At the r2SCAN level, the (001) surface of Er(SeO3)Cl (space group Pnma) (ending in OCl over Se) (remark: 4f levels left out) shows a filled surface-state position with respect to the VB maximum of 0.84 eV and a mean in-plane tensile surface stress of 0.7 N/m.
At the r2SCAN with HSE06 band edges level, zinc incorporated on the copper sublattice in enargite-type Cu₃PS₄ (2a (0, 0.15, 0)) shows a number of unpaired spins in charge state +1 of 0.00, a number of unpaired spins in charge state 0 of 1 and a number of unpaired spins in charge state -1 of 0.00.
According to r2SCAN, the (0001) shandite-type Rh₃In₂S₂ surface (terminated by half a plane of In over S) has a displacement of surface indium atoms away from the middle of the slab of -0.04 Å.
At the r2SCAN with HSE06 band edges level, magnesium incorporated on the sodium sublattice in Na₈GeAs₄ (space group Fd3̄m) (16c site at fractional coordinates (0, 0, 0), growth optimized for forming this defect) shows a ΔH_f (E_F = E_VBM + E_g/2) of 0.47 eV.
According to HSE06, a (0001) slab of Y₂O₂(CN₂) (space group P3̄m1) (terminated by O over Y, from the bulk band edges) has an E_vac − E_VBM of 6.8 eV.
At the r2SCAN+rVV10 level, Bi and Ca on each other's sites in Ca3Bi2Te6 (space group R-3m) (charge: 0) shows a formation energy of a close antisite pair of 0.40 eV.
At the HSE06 level, Er on Mg's site in MgSnN2 (space group Pna21) (remark: 4f levels left out) shows a (+/0) CTL above the VBM of 2.24 eV and a (+/0) CTL below the CBM of 0.03 eV.
At the r2SCAN with HSE06 band edges level, aluminum incorporated on the silicon sublattice in GeSiS₄ (space group I4̄) (remark: further charges may be stable) shows an E_ZPL (electron capture, initial charge 0) of 2.68 eV, a relaxation energy E_rel (electron capture, initial charge 0) of 0.40 eV, an avg. phonon energy (e⁻ capture at q = 0) of 41 meV, a HR factor S, lower limit (e⁻ capture, charge state 0) of 9.9, a classical electron capture barrier ΔE_b (initial charge 0) of 3.22 eV and an emission maximum assuming radiative electron capture by a center of charge 0 of 2.28 eV.